Calculated properties

pristine cubic TaN(100), distorted, reaction [C6H6N]* + Ta(NMe2)5 → NMe2* + [C6H6N]Ta(NMe2)4* (Ta(NMe2)5 = pentakis(dimethylamido)tantalum) at a full inhibitor layer of aniline (bound by aniline → C6H6N* + ½ H2; 3.9 per nm²), less one molecule per cell,, 1.54 nm² slab cell, gas phase at 10 Pa by transition-state theory on r2SCAN+rVV10 (remark: not checked against measurements; from a constrained structure, not a true saddle; its electronic state is in doubt; the ideal slab's distortion is peculiar to this cell; with estimated vibrations) → base-10 logarithm of the Arrhenius A factor for reaction from the adsorbed precursor state in s⁻¹ at 250 °C 10.2, log10 of the rate constant from the adsorbed state in s⁻¹ at 250 °C -47.6
hydroxylated hexagonal La2O3(0001), with 10.0 OH per nm², reaction O-H* + Hf(NMe2)4 → O-Hf(NMe2)3* + HNMe2 (Hf(NMe2)4 = tetrakis(dimethylamido)hafnium), 1.20 nm² cell, gas at 10 Pa by transition-state theory on optB88-vdW//r2SCAN+rVV10 (remark: r2SCAN+rVV10 missed its lab check on sticking probabilities; a lower path may exist; other bonds change too; the slab has a lower form; the surface has many forms, and lower ones may exist) → log10 of the reverse rate constant in s⁻¹ at 250 °C 7.5, base-10 logarithm of the reactive sticking coefficient, 250 °C 0.0
bare TiN(100), bis(acetylacetonato)dicarbonylruthenium adsorbed, 1.78 nm² cell by r2SCAN+rVV10 (remark: not checked against measurements; the adsorbed molecule has a nearly broken bond) → molecular adsorption energy, E(surface + molecule) − E(surface) − E(molecule) -3.67 eV
wurtzite CoO(0001) with 5.7 bridging OH per nm² (a model of cobalt's native oxide), reaction RuCpEt(CO)2 → Ru(C5H5)(CO)2* + Et* (RuCpEt(CO)2 = dicarbonyl(cyclopentadienyl)(ethyl)ruthenium), 1.40 nm² cell by rev-vdW-DF2//r2SCAN+rVV10 (remark: r2SCAN+rVV10 missed its lab check on barriers; a lower path may exist; the saddle may be that of another motion; this method nearly closes the oxide's gap) → activation barrier from the adsorbed state 1.46 eV, ΔE‡ relative to the separated reactants 0.93 eV
a-MoO3 with 4.1 OH/nm² (Mo native oxide model), reaction Ru(EtCp)2 → C14H17Ru* + H* (by C-H scission; Ru(EtCp)2 = bis(ethylcyclopentadienyl)ruthenium) at a full inhibitor layer of bis(dimethylamino)dimethylsilane (bound by SiMe2(NMe2)2 + H* → SiC4H12N* + C2H7N; 2.0 per nm²), cell footprint 1.46 nm² by rev-vdW-DF2//r2SCAN+rVV10 (remark: not checked against measurements; its electronic state is in doubt; one patch of a glass that a learned potential made) → energy of the adsorbed products relative to the separated reactants -0.10 eV
amorphous Si3N4 film surface with NH2 and NH site densities of 4.3 and 4.3 nm⁻², respectively, reaction [C8H18O3P]* + Mo(CO)6 → [C8H18O3P]Mo(CO)5* + CO at a full inhibitor layer of octylphosphonic acid (bound by OctPO3H2 + NH2* → PC8H18O3* + NH3; 4.3 per nm²), less one molecule per cell,, 1.16 nm² slab cell, gas phase at 10 Pa by transition-state theory on optB88-vdW//r2SCAN+rVV10 (remark: not checked against measurements; its edge-sharing tetrahedra may be unusually reactive; one patch of a glass that a learned potential made; the reference layer relaxed to a lower form; the slab has a lower form; with estimated vibrations) → log10 of the site-normalised net rate (s⁻¹) at 150 °C, parallel reactions not considered -16.2, log10 of the site-normalised net rate (s⁻¹) at 250 °C, parallel reactions not considered -13.1, log10 of the site-normalised net rate (s⁻¹) at 350 °C, parallel reactions not considered -11.1
a-TiO2 (4.1 OH/nm²), reaction O-H* + TiCl4 → O-TiCl3* + HCl at a full inhibitor layer of acetylacetone (enol) (bound by Hacac + OH* → C5H7O2* + H2O; 2.0 per nm²), 1.46 nm² slab cell, gas phase at 10 Pa by transition-state theory on HSE06-D3(BJ)//r2SCAN+rVV10 (remark: not checked against measurements; from a constrained structure, not a true saddle; one patch of a glass that a learned potential made; the products lie above the transition state; with estimated vibrations) → log10 of the site-normalised net rate (s⁻¹) at 150 °C, parallel reactions not considered 4.2, log10 of the site-normalised net rate (s⁻¹) at 250 °C, parallel reactions not considered 4.2, log10 of the site-normalised net rate (s⁻¹) at 350 °C, parallel reactions not considered 4.2
clean (0001) surface of ruthenium, reaction TiBr4 → TiBr4* (between the inhibitors) at a full inhibitor layer of (dimethylamino)trimethylsilane (bound by SiMe3(NMe2) → SiC5H14N* + ½ H2; 1.9 per nm²), 1.57 nm² slab cell, gas phase at 10 Pa by transition-state theory on optB88-vdW//r2SCAN+rVV10 (remark: not checked against measurements; from a constrained structure, not a true saddle; the adsorbed precursor is ionized, so this holds only at about one per cell; the inhibitors move aside, over an unknown barrier; the top may be a constrained point on the way into the layer; with estimated vibrations) → Arrhenius activation energy for reaction from the adsorbed state (400 °C) 0.06 eV, log10 of the rate constant from the adsorbed state in s⁻¹ at 400 °C 12.4, log10(forward TOF / s⁻¹) at 400 °C, without the back reaction 4.0
monoclinic HfO2(001) after amination to coverages of 3.8 nm⁻² bridging NH2 and 3.8 nm⁻² bridging OH, reaction O-H* + MoO2Cl2 → O-MoO2Cl* + HCl at a full inhibitor layer of aniline (bound by aniline + NH2* → C6H6N* + NH3; 3.8 per nm²), 1.06 nm² slab cell, gas phase at 10 Pa by transition-state theory on r2SCAN+rVV10 (remark: not checked against measurements; from a constrained structure, not a true saddle; other bonds change too; the slab has a lower form; with estimated vibrations) → log10 of the site-normalised net rate (s⁻¹) at 250 °C, parallel reactions not considered -11.6, log10 of the site-normalised net rate (s⁻¹) at 400 °C, parallel reactions not considered -9.2, log10 of the site-normalised net rate (s⁻¹) at 550 °C, parallel reactions not considered -7.6
H/Si0.5Ge0.5(100)-(2×1) (two H per dimer, one on each atom), reaction Si3H8 → SiH(SiH3)2* + H* (opening one of the surface's Si-Ge bonds), 1.22 nm² slab cell, gas phase at 10 Pa by transition-state theory on HSE06-D3(BJ)//r2SCAN+rVV10 (remark: r2SCAN+rVV10 missed its lab check on sticking probabilities; one random arrangement of the alloy; with estimated vibrations) → log10 of the rate constant from the adsorbed state in s⁻¹ at 250 °C -6.8
hydroxylated monoclinic ZrO2(-111), with 4.5 bridging OH per nm², carrying the product of O-H* + RuCpEt(CO)2 → O-RuEt(CO)2* + CpH, H2 adsorbed, cell footprint 1.33 nm² by transition-state theory on HSE06-D3(BJ)//r2SCAN+rVV10 (remark: not checked against measurements; the reference surface relaxed to a lower form) → Arrhenius activation energy of molecular desorption at 250 °C 0.02 eV, log10 of the rate coefficient for molecular desorption in s⁻¹ at 150 °C 12.4, log10 of the rate coefficient for molecular desorption in s⁻¹ at 250 °C 12.4, log10 of the rate coefficient for molecular desorption in s⁻¹ at 350 °C 12.4, log10 of the rate coefficient for molecular desorption in s⁻¹ at 450 °C 12.4
bare Cu(100), reaction C4H9S* → C4H8 + SH* at a full inhibitor layer of butanethiol (bound by BuSH → C4H9S* + ½ H2; 5.9 per nm²), 1.01 nm² cell by transition-state theory on r2SCAN+rVV10 (remark: this method missed its lab check on layers' densities and losses; with estimated vibrations) → Arrhenius parameter E_a for the forward rate constant at 250 °C 1.51 eV, decadic logarithm of the prefactor k_0 (in s⁻¹) for the forward step at 250 °C 13.5, log10 of the forward rate coefficient in s⁻¹ at 250 °C -1.1, log10 of the reverse rate constant in s⁻¹ at 250 °C 8.5
clean (111) face of CoSi2 exposing a Si-Co-Si triple layer, tetrakis(dimethylamido)hafnium adsorbed on a full inhibitor layer of aniline (bound by aniline → C6H6N* + H*; 3.6 per nm²), cell footprint 1.10 nm² by transition-state theory on optB88-vdW//r2SCAN+rVV10 (remark: not checked against measurements; with estimated vibrations) → Arrhenius activation energy of molecular desorption at 250 °C 0.89 eV, log10 of the rate coefficient for molecular desorption in s⁻¹ at 150 °C 8.4, log10 of the rate coefficient for molecular desorption in s⁻¹ at 250 °C 10.5, log10 of the rate coefficient for molecular desorption in s⁻¹ at 350 °C 11.9
(0001) face of 4H-SiC with a single hydrogen atom on every outermost silicon, methoxo(methyl)bis(methylcyclopentadienyl)hafnium adsorbed, 0.98 nm² slab cell, gas phase at 10 Pa by transition-state theory on optB88-vdW//r2SCAN+rVV10 (remark: not checked against measurements; on the hexagonally stacked one of this polytype's two terraces) → log10 of the equilibrium site occupancy (fraction of sites) by the intact molecule at 250 °C, neglecting reactions -6.7
amorphous WO3 with 4.1 × 10¹⁴ OH/cm² (model of W native oxide), H2O adsorbed on a full inhibitor layer of butylphosphonic acid (bound by BuPO3H2 + OH* → PC4H10O3* + H2O; 1.4 per nm²), 1.46 nm² slab cell, gas phase at 10 Pa by transition-state theory on r2SCAN+rVV10 (remark: this method missed its lab check on layers' densities and losses; one patch of a glass that a learned potential made) → log10 of the equilibrium site occupancy (fraction of sites) by the intact molecule at 250 °C, neglecting reactions -6.3
clean (110) surface of tungsten, reaction WF6 → WF5* + F* at a full inhibitor layer of aniline (bound by aniline → C6H6N* + ½ H2; 2.7 per nm²), less one molecule per cell,, 1.48 nm² slab cell, gas phase at 10 Pa by transition-state theory on rev-vdW-DF2//r2SCAN+rVV10 (remark: not checked against measurements; the product can fall back, so it assumes a further step that takes 1 s; with estimated vibrations) → log10 of the site-normalised net rate (s⁻¹) at 250 °C, parallel reactions not considered 0.7, log10 of the site-normalised net rate (s⁻¹) at 400 °C, parallel reactions not considered 0.8, log10 of the site-normalised net rate (s⁻¹) at 550 °C, parallel reactions not considered 0.9